Formula  Symmetry  Case  Method  Remark  Result
SiH2Cl2/GaAs(110) adsorption system with a bare substrate  -  non-dissociative adsorption, θ = 0.74 nm⁻²  r²SCAN+rVV10  at best metastable, as a reacted form is lower in r2SCAN+rVV10  adsorption-induced deformation energy of the surface 0.03 eV; distortion energy of the adsorbate, E_dist,ads 0.02 eV; adsorbate-slab interaction energy, excluding deformation energies -0.56 eV; Ec^nl contribution to E_ads -0.27 eV; ΔZPE of adsorption 0.01 eV; highest harmonic wavenumber of the adsorbate 2300 cm^-1
gas-phase encounter complex of WCl5 and SiH(OSiH3)3 leading to WHCl4 and SiCl(OSiH3)3  -  doublet; second reactant: a molecular model of a hydride; surface modeled: silica  PW6B95-D3(BJ)//ωB97X-D3(BJ)  not checked against measurements; strong spin-orbit coupling is left out  298 K enthalpy referenced to the isolated reactants -59.4 kJ mol⁻¹
wurtzite ZnO  P63mc  N on O's site next to a vacancy of O, charge 0, spin 1/2, about Cs symmetry, nucleus: Zn with 3 O at 1.93 to 1.98 Å, 3.37 Å from the atom with the most spin  PBEsol on HSE06 geometries  this charge is never the stable one; the isotropic part lacks core polarization  isotropic hyperfine coupling constant of ⁶⁷Zn 53.3 MHz; axial hyperfine parameter b(⁶⁷Zn) (where A∥ = a + 2b) 3.86 MHz
β-Si3N4(0001) with a mixed termination of 6.0 NH2 nm⁻² and 6.0 NH nm⁻²  -  etch step (*N)2(*NH)SiF + PF5(g) → (*N)2SiF2···*NH(PF4) (PF5 adding across the Si-N back bond (to *NH)), simulation box with 1.50 nm² in-plane area  r²SCAN+rVV10  this method missed its lab check on barriers; a higher saddle may lie on the way; other bonds change too; the saddle covers only a later part of the step; the saddle covers only part of the step  activation energy of the reverse reaction 0.12 eV
amorphous In-Zn oxide (In:Zn = 1:3)  -  Zn atom (with a share of the trapped electrons; neighbours O at 1.95 and 1.96 Å; nearest metal In at 2.72 Å; 1.53 Å from the defect) at an O vacancy holding one H (charge -1; as H on metal; the missing O was bonded to 1 In and 3 Zn; nearest metals Zn at 1.5 Å, Zn at 2.0 Å, Zn at 2.1 Å, In at 2.1 Å and In at 3.5 Å)  HSE06 on r²SCAN geometries  such values missed their lab check; a learned potential made the glass; it may ionize in a larger cell; metals trap two of the electrons, and in HSE06 such forms are almost never as stable as charge +1  ⁶⁷Zn quadrupolar coupling constant C_Q 42.3 MHz; asymmetry parameter of the nuclear quadrupole interaction 0.26
wurtzite-structure AlN containing 16.7 at.% calcium and 16.7 at.% hafnium relative to total cations  -  (0001) film, 0% biaxial strain, one Al32Ca8Hf8N48 SQS, single-domain  DFT-LDA  not checked against measurements  elastic constant C11 271 GPa; elastic constant C12 138 GPa; elastic constant C13 123 GPa; elastic constant C33 212 GPa; elastic constant C44 81 GPa
amorphous SiO2 with 4.1 OH per nm²  -  reaction O-H* + O-Hf(C5H5)(NMe2)2* → (O)2Hf(C5H5)(NMe2)* + HNMe2 (later ligand exchange; following O-H* + HfCp(NMe2)3 → O-Hf(C5H5)(NMe2)2* + HNMe2; the grafted Hf is bonded to one O of the surface), 1.45 nm² cell  transition-state theory on rev-vdW-DF2//r²SCAN+rVV10  r2SCAN+rVV10 missed its lab check on barriers; one patch of a glass that a learned potential made  log10(k/s⁻¹) at 100 °C 9.2; log10(k/s⁻¹) at 200 °C 10.0; log10(k/s⁻¹) at 300 °C 10.4; log10(k/s⁻¹) at 400 °C 10.8
product complex (PC) for the ligand exchange SiF4(g) + Al(C2H5)3(g) → SiF3CH2CH3(g) + Al(C2H5)2F(g)  -  total electron spin 0  ωB97X-D3(BJ)  -  interatomic distance R(Si-F) for the bond cleaved during the reaction 2.93 Å; Mayer bond order (MBO) of the Si–F bond cleaved during the reaction 0.05; interatomic distance R(Al-C) for the bond cleaved during the reaction 3.92 Å; Mayer bond order (MBO) of the Al–C bond cleaved during the reaction 0.00; r(Si–C) for the bond made in the reaction 1.83 Å; Mayer bond order for the silicon–carbon bond established in the course of the reaction 1.16
Si (silicon)  -  La interstitial defect, in the lowest-energy configuration along its migration path  r2SCAN meta-GGA  this method missed its lab check  relaxation volume for q = +3, EF at the VBM 39.2 Å^3; ΔV_rel (q = +3, EF = EC) 30.7 Å^3
otherwise clean Si(001)-2×1, with its top layer of Ge  -  reaction GeH2* → Ge* + H2(g) (elimination from an adsorbed fragment; the group's H leaves with one of its own H atoms) bridging the two atoms of one dimer (Ge and Ge), 2.36 nm² cell  transition-state theory on RPBE//r²SCAN+rVV10  not checked against measurements; the surface rearranged as it relaxed  log10(k/s⁻¹) at 400 °C 6.4; log10(k/s⁻¹) at 600 °C 7.9; log10(k/s⁻¹) at 800 °C 8.9; log10(k/s⁻¹) at 1000 °C 9.5
aqueous half-reaction [Cu(NH3)2(H2O)4]²⁺ + e⁻ ⇌ [Cu(NH3)2]⁺ + 4 H2O  -  -  r²SCAN-D4/SMD//B3LYP-D4 with 12 explicit outer waters  the method's mean absolute error on like measurements is 0.30 V  standard electrode potential vs SHE 0.11 V
amorphous In-Ga-Zn oxide (In:Ga:Zn = 2:2:1)  -  O atom (bonded to 2 In and 1 Ga; 2.68 Å from the defect) at interstitial H (charge -1; as H on metal; nearest metals Ga at 1.5 Å, Ga at 2.5 Å, In at 2.6 Å, In at 3.0 Å and In at 3.1 Å)  r2SCAN meta-GGA  not checked against measurements; a learned potential made the glass; usually not the lowest form at this charge; includes a lasting rearrangement of the glass; without the cell's charged background, about 0.2 eV higher per unit of positive charge; with the core hole its sign may differ  initial-state O 1s binding energy relative to the average for oxygen in the defect-free film -0.51 eV; initial-state O 1s core-level shift (CLS) from the same atom's binding energy in the pristine structure -0.10 eV
ZrO2:Ce (Pca2₁, Ce on 6.25% of cation sites)  -  (111) film, -1% epitaxial strain, one Zr30Ce2O64 SQS supercell  DFT (PBEsol)  not checked against measurements  lattice constant a 5.246 Å; b 5.063 Å; c-axis length 5.088 Å
an isolated pair of neutral Li and Rh atoms  -  lowest electronic state found, spin-unrestricted  scalar-relativistic r²SCAN  -  ⟨S²⟩ value at R = 0.8 Å 0.00; ⟨S²⟩ value at R = 0.9 Å 0.00; ⟨S²⟩ value at R = 1 Å 0.00; ⟨S²⟩ value at R = 1.1 Å 0.00; ⟨S²⟩ value at R = 1.2 Å 0.00; ⟨S²⟩ value at R = 1.3 Å 0.00
elementary step Ru(CO)2* + * → Ru(CO)* + CO* on Al-terminated RuAl(100)  -  -  rev-vdW-DF2  -  length of the breaking Ru-C bond in the transition state 3.40 Å; imaginary frequency of the transition state (magnitude, rigid slab) 75 cm^-1; Bader charge on the adsorbate in the transition state (net) -3.46 e; zero-point vibrational energy correction to the forward reaction barrier -0.06 eV
Pt5Ba  P6/mmm, No. 191  crystal structure from r2SCAN  DFT (PBEsol)  -  average Fermi velocity 5.27 ×10⁵ m/s